DFT results

crystal	space group	case	method	remark	result
tetragonal (P42/nmc) Hf0.5Zr0.5O2 with Cd on 9.38% of the cation sites and compensating vacancies on 4.69% of the O sites	-	stress-free, one quasi-random Zr15Hf14Cd3O61 cell	LDA	not checked against measurements; the tetragonal cell is distorted, and is tetragonal only on average	computed energy band gap (counting any defect levels) 3.34 eV
CCN adsorbed on Al-terminated Al3Ta(110)	-	-	rev-vdW-DF2	-	closest C(ads)–Al(surf) contact 1.97 angstrom; closest C(ads)–Ta(surf) contact 2.47 angstrom; closest N(ads)–Al(surf) contact 1.96 angstrom; r(C–C) within the adsorbate 1.34 angstrom; internal C-N bond length of the adsorbate 1.22 angstrom
hafnium oxide	Pca2₁	oxygen self-interstitial next to the hydrogen interstitial (Oᵢ–Hᵢ), charge 0, spin 1/2, about C1 symmetry, nucleus: Hf with 7 O at 2.02 to 2.24 Å, 2.08 Å from the atom with the most spin	r2SCAN on HSE06 geometries	this charge is never the stable one; the electron may be partly the host's own	Voronoi atomic spin population ρ -0.013 electrons
clean TiN(100) slab	-	C atom (bonded to 3 H and N; one of 6 alike) of intact adsorbed SiH(NMe2)3, adsorbed at an areal density of 0.86/nm²	r2SCAN ΔSCF on r2SCAN+rVV10 geometries	not checked against measurements	initial-state part of the C 1s shift (relative to C bonded to 3 H and N in gaseous SiH(NMe2)3, after adding the adsorbate-free surface's work function) 0.28 eV
hydroxyl-covered (0001) face of alpha-Al₂O₃ bearing 15.3 bridged OH groups per square nanometre	-	Hf atom (bonded to 4 Br, and to 3 O of the surface) of intact adsorbed HfBr4, adsorbed at an areal density of 0.73/nm²	PBEsol ΔSCF on r2SCAN+rVV10 geometries	not checked against measurements; less sure for a transition metal in a compound	ΔEB(Hf 4f7/2) relative to Hf bound to 4 Br in HfBr₄(g) -2.58 eV
aqueous cleavage of the Al-O bond of Al(OH)2(H2O)-OSi(OH)3 (a cluster model of a silicate of Al) by two HF	-	with 3 extra waters treated explicitly, 1 mol L⁻¹ preassembled etchant, metal first coordinates the incoming group	LC-ωPBE-D3(BJ)/SMD//B3LYP-D4	this method missed its lab check; includes the metal's uptake of water; the metal may hold too few waters; forms with a further bridge, which can be much lower, were left out	G(INT3) − G(separated reactants) at 25 °C with the bond intact and a new non-water group bound to the metal -57.3 kJ mol⁻¹; Gibbs free energy change at 25 °C on going from the separated reactants to transition state 4 (breaking of the Al-O bond) -46.2 kJ mol⁻¹; product-complex free energy at 25 °C, referenced to the free reactants -66.9 kJ mol⁻¹
polar Pca2₁ phase of ZrO₂ with 3.12 cat.% Mn and compensating vacancies on 1.56% of O sites	-	zero stress, single Zr₃₁MnO₆₃ SQS, lowest-energy unconstrained switching path found, 32 f.u. reversed	r2SCAN+rVV10	-	volume per cation site at the transition state 33.87 Å3; computed energy band gap (at the transition state) 2.49 eV
copper dialuminide	I4/mcm	substrate-free layer, 0.99 nm thick, parallel to the (110) plane, 9-atomic-layer slab with two Al-terminated surfaces, each cleaved 1.35 Å above the underlying Al layer, top side carrying an ordered N adlayer of 4.9 × 10¹⁴ atoms/cm²	RPBE on rescaled r2SCAN geometries	not checked against measurements	energy of adsorption per nitrogen atom from 1/2 N₂, negative when bound, neglecting zero-point vibrations -0.53 eV